Compound; Space group; Case; Method; Remark; Result; measured
Ag₃TaTe₄; P4̄3m, cubic; temperature: 900, bands: hse06, carriers: electrons, doping: 19; strained cells' stresses (r2SCAN+rVV10); -; AMSET input longitudinal modulus 36 GPa; -
DyTaO₄; P2/c, monoclinic; -; HSE06; 4f levels left out; calculated energy gap 5.69 eV; -
ZnSc₉N₁₀; P4/m, tetragonal; (0 0 1) surface plane; r2SCAN; -; specific surface energy 1.28 J/m2; -
La₆Mg₂₃Si; Fm3̄m, cubic; -; r2SCAN; -; magnetization M 0.00 Bohr magnetons per atom; -
BeSnN₂; I4̄2d, tetragonal; temperature: 300; r2SCAN+rVV10; -; r2SCAN BTE lattice thermal conductivity along c at room temperature 26.51 W/(m K); -
K₅Fe₈Te₁₀; I4/m, tetragonal; -; r2SCAN; -; "largest atomic magnetic moment 3.23 μB; μ_0M_s 0.00 T; energy of the lowest non-ferromagnetic order relative to the ferromagnetic state -133 meV per magnetic atom"; -
Sb₂Te₃; P3̄m1, trigonal; -; HSE06; -; calculated smallest direct gap 0.56 eV; -
Hf₂CS₂; P3̄m1, trigonal; -; rev-vdW-DF2; -; magnetization M 0.00 Bohr magnetons per atom; -
ErScZr₂Ru₄; P4/mmm, tetragonal; (1 0 4) surface plane; r2SCAN; -; specific surface energy 2.21 J/m2; -
SrRhSi3; I4mm; -; r2SCAN; -; "mass density 5.04 g/cm³; energy above the lowest-energy combination of other phases 1 meV/atom; cohesive energy (E_coh) 4.86 eV per atom; Fermi-level density of states 0.35 per eV per atom"; -
Nb₅BeZn₂; I4/mcm, tetragonal; spin-orbit: if heavy; anisotropic Eliashberg theory in r2SCAN; -; anisotropic Migdal–Eliashberg critical temperature Tc (r²SCAN, SOC-corrected where applicable) 3.9 K; -
TiVO₃; R3̄, rhombohedral; -; r2SCANh; -; "calculated smallest direct gap 1.69 eV; mass density 4.72 g/cm³; energy above the lowest-energy combination of other phases -37 meV/atom"; -
RuBe2; P-62m; -; r2SCAN; -; "mass density 6.27 g/cm³; energy above the lowest-energy combination of other phases 449 meV/atom; cohesive energy (E_coh) 4.61 eV per atom; Fermi-level density of states 0.46 per eV per atom"; -
high-temperature BaGeO₃; -; -; DD-r2SCANH with spin-orbit coupling; -; calculated energy gap 7.23 eV; -
LaFe6Pd2InSb24; R-3; -; r2SCAN; -; "mass density 7.91 g/cm³; cohesive energy (E_coh) 3.18 eV per atom"; -
ReAlGe; P4/nmm, tetragonal; -; r2SCAN; -; "G 161 GPa; elastic modulus (E) 383 GPa"; -
NiCu₃Ga₄Al₄; P4̄3m, cubic; -; r2SCAN, from the optical spectrum; -; ħω_p (Drude) 8.02 eV; -
Sr₁₄Ge₁₁N₆; Pmmn, orthorhombic; (0 0 1) surface plane; r2SCAN+rVV10; -; vacuum work function 2.55 eV; -
K₄Ca₄Mn₈Sn₃Sb₅; P4mm, tetragonal; -; r2SCAN; -; "G 21 GPa; elastic modulus (E) 51 GPa"; -
TiGe₇O₁₆; Cmmm, orthorhombic; -; HSE06; -; cell volume per atom 9.4 A^3/atom; -
AlTaO₄; I4₁md, tetragonal; -; HSE06; -; ΔHf -3.00 eV per atom; -
MgAlSbTe; R3m, rhombohedral; temperature: 300; Boltzmann equation in r2SCAN+rVV10; -; "lattice thermal conductivity (κxx + κyy + κzz)/3 at room temperature (r2SCAN, BTE) 16.70 W/(m K); minimum over directions of the lattice thermal conductivity κl at room temperature from r2SCAN Boltzmann transport 12.71 W/(m K); κL,max/κL,min at room temperature (r2SCAN, BTE) 1.47; mean fractional phonon linewidth ⟨Γ/ω⟩ at room temperature from vdW-corrected r²SCAN 0.5 %; relative coherence contribution to the lattice thermal conductivity at room temperature (BTE, r2SCAN) 0.24 %"; -
AlVO₄; Cmcm, orthorhombic; temperature: 300; HSE06; -; κL along c at room temperature (HSE06, phonon BTE) 17.15 W/(m K); -
BaLa2ZnTe5; I4/mcm; -; r2SCAN; -; cell volume per atom 33.6 A^3/atom; -
NiPt₇Si₄; P4̄2m, tetragonal; -; r2SCAN; -; magnetization M 0.00 Bohr magnetons per atom; -
Be₉O₆N₂; P6₃/mmc, hexagonal; -; PBEsol; -; "mass density 2.91 g/cm³; energy above the lowest-energy combination of other phases 35 meV/atom"; -
CuAlTeSe; I2₁2₁2₁, orthorhombic; -; r2SCAN+rVV10; -; "mass density 5.13 g/cm³; energy above the lowest-energy combination of other phases 25 meV/atom; cohesive energy (E_coh) 3.80 eV per atom"; -
Ru₂TiSn; I4/mmm, tetragonal; -; r2SCAN+rVV10; -; "lattice thermal conductivity along the most conductive direction at room temperature (BTE, r2SCAN) 18.19 W/(m K); relative increase in κph at room temperature with all elements monoisotopic (r²SCAN including dispersion forces) 17.9 %"; -
calcium ferrite-type CaAl₂O₄; -; -; r2SCAN; -; "mass density 3.99 g/cm³; energy above the lowest-energy combination of other phases 32 meV/atom; cohesive energy (E_coh) 6.24 eV per atom"; CaAl2O4 (monoclinic, P21/c): density = 2.98 g/cm³ (298 K)
NbSi₂P₄; R3m, rhombohedral; -; optB86b-vdW; -; cell volume per atom 19.1 A^3/atom; -
Dy₄VMn₃BeB₁₅; Pm, monoclinic; double counting: fixed, bands: r2scan, kelvin: 300; r2SCAN+DMFT at 300 K with a fixed double counting; -; "change in resistivity ρ on lowering the assumed scattering rate from Γ to Γ/10 44 %; paramagnetic-state electron thermal conductivity at room temperature from dynamical mean-field theory 2.1 W/(m K)"; -
RuNbN; P4/nmm, tetragonal; -; r2SCAN; -; B0 299 GPa; -